DFT results

- hexagonal S2Se2VW [P-6m2]: r2SCAN+rVV10 V_zz(V) -5.00 ×10²¹ V/m², V quadrupolar asymmetry parameter η_Q 0.00, unsigned quadrupole coupling constant (QCC) of V 6.28 MHz, highest V NQR frequency 1.35 MHz, V_zz(W) -18.9 ×10²¹ V/m², W quadrupolar asymmetry parameter η_Q 0.00